Calculated properties

PET-MAD-S 1.6 (machine-learned potential) gives Rb$_{2}$CaBr$_{2}$I$_{2}$ (I4/mmm) an incompressibility of 14 GPa.
HSE06 hybrid DFT predicts that La2YAu3O6 (C2/m) has a calculated smallest valence-to-conduction band gap at the same k-point of 3.668 eV.
SevenNet-0 (machine-learned potential) predicts that La2NBi (P4/nmm) has an atomic volume of 28 Å³/atom.
r2SCAN meta-GGA gives SrAg$_{3}$ (P6$_{3}$/mmc) an atomic volume of 25 Å³/atom.
rev-vdW-DF2 gives PbInN (P4/nmm) a D(E) averaged from about 0.2 eV below to about 0.2 eV above E$_{F}$ of 0.377 states/eV per atom.
DFT (PBEsol) predicts that Ir3RuO8 (Immm) (+3% uniaxial strain along [100]) has a D(E) averaged from about 0.4 eV below to about 0.4 eV above E$_{F}$ of 0.470 states/eV per atom, a strain energy per atom of 14.89 meV/atom and a σ$_{uniaxial}$ (tensile > 0) of 15.48 GPa.
r2SCAN meta-GGA predicts that ordered CdSe$_{0.5}$Te$_{0.5}$ (P3m1) has an atomic volume of 32 Å³/atom.
rMS-RPBEl predicts that TiNi6Ge (P4/mmm) has a calculated VBM–CBM gap of 0.0 eV.
TM gives Zr$_{3}$TaSi$_{4}$C$_{8}$ (P1) a D(E) averaged from about 0.4 eV below to about 0.4 eV above E$_{F}$ of 0.193 states/eV per atom.
HSE06 hybrid DFT predicts that CuGaOS (P2$_{1}$/c) has a calculated smallest valence-to-conduction band gap at the same k-point of 1.426 eV and a median optical excitation energy of 6.917 eV.
r2SCAN-L gives CuAu$_{5}$In$_{2}$ (Pmm2) a D(E) averaged from about 0.2 eV below to about 0.2 eV above E$_{F}$ of 0.320 states/eV per atom.
OFR2 predicts that Ni$_{2}$CuSn$_{2}$ (P3m1) has an atomic volume of 16 Å³/atom.